DFT results

r²SCAN shifted to the HSE06 gap gives BiNbO4 (Pnna) a static index of refraction (electronic only) of 2.28, a high-frequency dielectric constant ε_∞ of 5.18, a refractive index at 589 nm of 2.35, a static electronic birefringence of 0.039, a Δn(589 nm) of 0.046 and an Abbe's number of 23.
r²SCAN+rVV10 shifted to the HSE06 gap predicts that SrInSe2 (P1) has a static index of refraction (electronic only) of 2.49, a high-frequency dielectric constant ε_∞ of 6.20, a refractive index at 589 nm of 2.83, a static electronic birefringence of 0.108, a Δn(589 nm) of 0.280 and an energy at which direct absorption first reaches 1 per micrometre of 1.81 eV.
r²SCAN+rVV10 shifted to the HSE06 gap predicts that K2BaNp2S7 (I4/mmm) has a static index of refraction (electronic only) of 2.76, a high-frequency dielectric constant ε_∞ of 7.62, a refractive index at 589 nm of 2.57, a static electronic birefringence of 0.083, a Δn(589 nm) of 0.764 and an energy at which direct absorption first reaches 1 per micrometre of 1.17 eV.
r²SCAN+rVV10 shifted to the HSE06 gap predicts that MgZnSe2 (Pna21) has a static index of refraction (electronic only) of 2.26, a high-frequency dielectric constant ε_∞ of 5.12, a refractive index at 589 nm of 2.37, a static electronic birefringence of 0.017, a Δn(589 nm) of 0.020 and an Abbe's number of 15.
r²SCAN+rVV10 shifted to the HSE06 gap predicts that CsLiLa2Se4 (Cmcm) has a static index of refraction (electronic only) of 2.32, a high-frequency dielectric constant ε_∞ of 5.39, a refractive index at 589 nm of 2.48, a static electronic birefringence of 0.042, a Δn(589 nm) of 0.059 and an energy at which direct absorption first reaches 1 per micrometre of 2.90 eV.
r²SCAN+rVV10 shifted to the HSE06 gap gives Cs2CeAs2O6 (C2/m) a static index of refraction (electronic only) of 1.98, a high-frequency dielectric constant ε_∞ of 3.90, a refractive index at 589 nm of 2.12, a static electronic birefringence of 0.187, a Δn(589 nm) of 0.249 and an energy at which direct absorption first reaches 1 per micrometre of 2.72 eV.
r²SCAN+rVV10 shifted to the HSE06 gap predicts that C6H6AgBF4N4 (Pc) has a static index of refraction (electronic only) of 1.69, a high-frequency dielectric constant ε_∞ of 2.85, a refractive index at 589 nm of 1.72, a static electronic birefringence of 0.306, a Δn(589 nm) of 0.336 and an Abbe's number of 30.
r²SCAN+rVV10 shifted to the HSE06 gap predicts that Sr2SiSe2S2 (P21/m) has a static index of refraction (electronic only) of 2.25, a high-frequency dielectric constant ε_∞ of 5.04, a refractive index at 589 nm of 2.34, a static electronic birefringence of 0.085, a Δn(589 nm) of 0.099 and an Abbe's number of 19.
r²SCAN+rVV10 shifted to the HSE06 gap predicts that K3Sb (P63/mmc) has a static index of refraction (electronic only) of 2.52, a high-frequency dielectric constant ε_∞ of 6.35, a refractive index at 589 nm of 3.48, a static electronic birefringence of 0.147, a Δn(589 nm) of 0.468 and an energy at which direct absorption first reaches 1 per micrometre of 1.07 eV.
r²SCAN+U+rVV10 shifted to the HSE06 gap gives Tl3Mn2GeCl9 (P-3m1) a static index of refraction (electronic only) of 2.07, a high-frequency dielectric constant ε_∞ of 4.27, a refractive index at 589 nm of 2.14, a static electronic birefringence of 0.001, a Δn(589 nm) of 0.003 and an Abbe's number of 19.
r²SCAN+rVV10 shifted to the HSE06 gap gives PtH2Cl6 (C2/c) a static index of refraction (electronic only) of 2.02, a high-frequency dielectric constant ε_∞ of 4.09, a refractive index at 589 nm of 2.15, a static electronic birefringence of 0.166, a Δn(589 nm) of 0.230 and an Abbe's number of 8.1.
r²SCAN+rVV10 shifted to the HSE06 gap predicts that K3Sc2USe6 (C2/m) has a static index of refraction (electronic only) of 2.59, a high-frequency dielectric constant ε_∞ of 6.70, a refractive index at 589 nm of 2.12, a static electronic birefringence of 0.488, a Δn(589 nm) of 0.326 and an energy at which direct absorption first reaches 1 per micrometre of 1.15 eV.
r²SCAN+rVV10 shifted to the HSE06 gap gives CsTcH2Br8 (P-1) a static index of refraction (electronic only) of 2.30, a high-frequency dielectric constant ε_∞ of 5.30, a refractive index at 589 nm of 2.39, a static electronic birefringence of 0.419, a Δn(589 nm) of 0.544 and an energy at which direct absorption first reaches 1 per micrometre of 1.00 eV.
r²SCAN+rVV10 shifted to the HSE06 gap predicts that C5H5N9 (P-1) has a static index of refraction (electronic only) of 1.91, a high-frequency dielectric constant ε_∞ of 3.65, a refractive index at 589 nm of 2.00, a static electronic birefringence of 0.764, a Δn(589 nm) of 0.897 and an Abbe's number of 13.
r²SCAN shifted to the HSE06 gap predicts that Li2BaNb2O7 (C2/m) has a static index of refraction (electronic only) of 2.13, a high-frequency dielectric constant ε_∞ of 4.55, a refractive index at 589 nm of 2.20, a static electronic birefringence of 0.063, a Δn(589 nm) of 0.065 and an Abbe's number of 24.
r²SCAN+U shifted to the HSE06 gap gives LiFeV(PO4)2(OH)2 (P1) a static index of refraction (electronic only) of 1.84, a high-frequency dielectric constant ε_∞ of 3.40, a refractive index at 589 nm of 1.90, a static electronic birefringence of 0.118, a Δn(589 nm) of 0.147 and an Abbe's number of 19.
r²SCAN shifted to the HSE06 gap gives Rb2(O2)(OH) (Fmmm) a static index of refraction (electronic only) of 1.55, a high-frequency dielectric constant ε_∞ of 2.41, a refractive index at 589 nm of 1.58, a static electronic birefringence of 0.126, a Δn(589 nm) of 0.141 and an energy at which direct absorption first reaches 1 per micrometre of 2.74 eV.
r²SCAN shifted to the HSE06 gap predicts that RbLiZrF6 (P-31c) has a static index of refraction (electronic only) of 1.41, a high-frequency dielectric constant ε_∞ of 1.99, a refractive index at 589 nm of 1.42, a static electronic birefringence of 0.006, a Δn(589 nm) of 0.006 and an Abbe's number of 86.
r²SCAN+U+rVV10 shifted to the HSE06 gap gives Mo3SCl7 (Cm) a static index of refraction (electronic only) of 2.18, a high-frequency dielectric constant ε_∞ of 4.73, a refractive index at 589 nm of 2.29, a static electronic birefringence of 0.125, a Δn(589 nm) of 0.159 and an Abbe's number of 13.
r²SCAN+rVV10 shifted to the HSE06 gap gives C4H10N8O8 (P21/c) a static index of refraction (electronic only) of 1.73, a high-frequency dielectric constant ε_∞ of 2.98, a refractive index at 589 nm of 1.76, a static electronic birefringence of 0.228, a Δn(589 nm) of 0.245 and an Abbe's number of 28.
r²SCAN+U shifted to the HSE06 gap predicts that Y2CrTiO6 (P21/c) has a static index of refraction (electronic only) of 2.15, a high-frequency dielectric constant ε_∞ of 4.63, a refractive index at 589 nm of 2.24, a static electronic birefringence of 0.020, a Δn(589 nm) of 0.028 and an energy at which direct absorption first reaches 1 per micrometre of 2.47 eV.
r²SCAN shifted to the HSE06 gap gives Li2GaH5 (I41/amd) a static index of refraction (electronic only) of 1.80, a high-frequency dielectric constant ε_∞ of 3.24, a refractive index at 589 nm of 1.85, a static electronic birefringence of 0.026, a Δn(589 nm) of 0.035 and an Abbe's number of 23.
r²SCAN shifted to the HSE06 gap predicts that DyBi2O4Cl (P4/mmm) has a static index of refraction (electronic only) of 2.22, a high-frequency dielectric constant ε_∞ of 4.92, a refractive index at 589 nm of 2.30, a static electronic birefringence of 0.084, a Δn(589 nm) of 0.077 and an energy at which direct absorption first reaches 1 per micrometre of 2.91 eV.
r²SCAN+rVV10 shifted to the HSE06 gap predicts that C8H7NO6 (P21/m) has a static index of refraction (electronic only) of 1.69, a high-frequency dielectric constant ε_∞ of 2.87, a refractive index at 589 nm of 1.72, a static electronic birefringence of 0.393, a Δn(589 nm) of 0.424 and an Abbe's number of 31.
r²SCAN+rVV10 shifted to the HSE06 gap gives CuOs2F12 (P-1) a static index of refraction (electronic only) of 1.73, a high-frequency dielectric constant ε_∞ of 3.00, a refractive index at 589 nm of 1.78, a static electronic birefringence of 0.066, a Δn(589 nm) of 0.099 and an Abbe's number of 16.
r²SCAN shifted to the HSE06 gap + SOC gives CsRb2KAu4 (R-3m) a static index of refraction (electronic only) of 2.61, a high-frequency dielectric constant ε_∞ of 6.79, a refractive index at 589 nm of 3.31, a static electronic birefringence of 0.007, a Δn(589 nm) of 0.023 and an energy at which direct absorption first reaches 1 per micrometre of 1.49 eV.
r²SCAN+rVV10 shifted to the HSE06 gap predicts that KCdScCl6 (P-31c) has a static index of refraction (electronic only) of 1.72, a high-frequency dielectric constant ε_∞ of 2.95, a refractive index at 589 nm of 1.75, a static electronic birefringence of 0.023, a Δn(589 nm) of 0.026 and an Abbe's number of 34.
r²SCAN shifted to the HSE06 gap gives AgB2O4 (I-42d) a static index of refraction (electronic only) of 2.07, a high-frequency dielectric constant ε_∞ of 4.27, a refractive index at 589 nm of 2.62, a static electronic birefringence of 0.151, a Δn(589 nm) of 0.615 and an energy at which direct absorption first reaches 1 per micrometre of 2.08 eV.
r²SCAN+rVV10 shifted to the HSE06 gap predicts that C8H11NO3S2 (P-1) has a static index of refraction (electronic only) of 1.78, a high-frequency dielectric constant ε_∞ of 3.18, a refractive index at 589 nm of 1.84, a static electronic birefringence of 0.340, a Δn(589 nm) of 0.422 and an Abbe's number of 17.
r²SCAN+rVV10 shifted to the HSE06 gap predicts that CuTaPS5 (P-1) has a static index of refraction (electronic only) of 2.67, a high-frequency dielectric constant ε_∞ of 7.12, a refractive index at 589 nm of 2.93, a static electronic birefringence of 0.208, a Δn(589 nm) of 0.417 and an energy at which direct absorption first reaches 1 per micrometre of 1.48 eV.
r²SCAN+U shifted to the HSE06 gap predicts that CsK2UF6 (R3) has a static index of refraction (electronic only) of 1.48, a high-frequency dielectric constant ε_∞ of 2.20, a refractive index at 589 nm of 1.51, a static electronic birefringence of 0.007, a Δn(589 nm) of 0.014 and an energy at which direct absorption first reaches 1 per micrometre of 3.23 eV.
r²SCAN+rVV10 shifted to the HSE06 gap predicts that tellurium disulfide (TeS2) (P-3m1) has a static index of refraction (electronic only) of 4.13, a high-frequency dielectric constant ε_∞ of 17.0, a refractive index at 589 nm of 5.14, a static electronic birefringence of 0.598, a Δn(589 nm) of 1.276 and an energy at which direct absorption first reaches 1 per micrometre of 1.17 eV.